Formula  Space group  Case  Method  Remark  Fermi contact term for ⁶⁹Ga [MHz]  Dipolar hyperfine coupling T(⁶⁹Ga) (A∥ = A_iso + 2T) [MHz]
monoclinic InGaZnO4  No. 10  gallium-site vacancy (V_Ga), Ga and Zn ordered in rows, charge 0, spin 1/2, about C1 symmetry, nucleus: Ga with 4 O at 1.78 to 1.89 Å, 4.01 Å from the atom with the most spin  DD-PBE0 on HSE06 geometries  the state is in doubt; the isotropic part lacks core polarization  -5.19  0.45
Si  -  aluminum–gallium defect pair (Al_Si–Ga_Si), charge -1, spin 1/2, about C3v symmetry, nucleus: Ga with 3 Si at 2.37 Å and 1 Al at 2.60 Å, part of the defect and with the most spin  PBEsol on HSE06 geometries  the isotropic part lacks core polarization  23.4  69.1
GaN  -  iron–vacancy defect pair (Fe_Ga–V_N), charge +3, spin 5/2, about C3v symmetry, nucleus: Ga with 4 N at 1.93 to 2.08 Å, 4.41 Å from the atom with the most spin  HSE06  the isotropic part lacks core polarization  9.09  2.06
monoclinic Ga2O3  -  substitutional magnesium on the gallium site (Mg_Ga), charge +1, spin 1, on the Ga site with 6 O at a mean 2.00 Å, about C1 symmetry, nucleus: Ga with 4 O at 1.81 to 1.90 Å, 4.58 Å from the atom with the most spin  HSE06  the isotropic part lacks core polarization  -27.7  -0.35